Simulation summary

PBEsol+D3(BJ) gives the (001) surface of In2Al [C2/c] (8.9 Å film) a work function of 4.0 eV.
DFT-r2SCAN gives the (100) surface of ZrPd6Au2 [C2/m] (12.6 Å film) a work function of 4.8 eV.
DFT-PBEsol predicts that the (110) facet of cubic Ga1 Pd1 Ru1 Zn1 [F-43m, No. 216] (film thickness 6.4 Å) has a work function of 4.9 eV.
N12 gives the (010) facet of orthorhombic Mo4 Nb1 [Fmmm, No. 69] (film thickness 4.5 Å) a work function of 4.2 eV.
DFT-r2SCAN predicts that the (001) facet of tetragonal Cu1 Pd1 Sn1 [I4/mmm, No. 139] (film thickness 6.8 Å) (remark: doubtful) has a work function of 4.6 eV.
HSE03 gives a (10-10) film of VAl5 (about 13 Å thick ({11-20} on the underlying hexagonal axes), with In for the outermost Al) (remark: doubtful) a work function of 4.0 eV.
DFT-HSE06 predicts that the (11-20) facet of rhombohedral Mo1 Pd3 [R-3m, No. 166] (film thickness 11.0 Å) has a work function of 4.4 eV.
DFT-r2SCAN gives the (100) facet of monoclinic Ba2 In1 Mg6 [C2/m, No. 12] (film thickness 21.2 Å) a work function of 2.6 eV.